Calculated properties

Crystal  Space group  Theory  Remark  Result
Rh3Ga2Al  P4/mmm  PET-OMat-S (machine-learned potential)  -  ΔHf -0.80 eV atom⁻¹
ordered RbZnAs0.5Sb0.5  No. 187  r²SCAN  -  calculated band gap 0.00 eV
S2SnSr  No. 11  r²SCAN  -  CBM effective mass 0.29 m_e
Cl6Fr2Mn  No. 225  HSE06  -  CBM effective mass 1.32 m_e
ordered Mg0.2Cd0.8Se0.2Te0.8  No. 44  PET-OMat-S (machine-learned potential)  -  G_Hill 14.01 GPa; modulus of elasticity (Hill average) 37.21 GPa; Poisson's ratio (Hill) 0.328; aggregate compressional wave velocity VP 3.267 km/s; transverse acoustic velocity vT in polycrystalline form 1.653 km/s; Debye temperature (elastic) 169.6 K
ordered Mg0.25Cd0.25Zn0.5S  No. 111  PBEsol  -  volume 21.3 Å³ per atom
Rh2Fe3  I4/mmm  r²SCAN  -  volume 13.1 Å³ per atom
ordered Al2Sn0.5Si0.5Te  No. 82  LDA  -  volume 27.3 Å³ per atom
AsBeHMg  No. 156  r²SCAN  -  ΔHf -0.32 eV atom⁻¹
Ca3AlN  Pm-3m  HSE06  -  calculated band gap 0.00 eV
In2MgSe4  No. 111  PBEsol+D3(BJ)  -  volume 26.9 Å³ per atom
AgAl2AuLa8  No. 139  optB88-vdW  doubtful: it includes the strain energy of another functional's geometry  ΔHf -0.31 eV atom⁻¹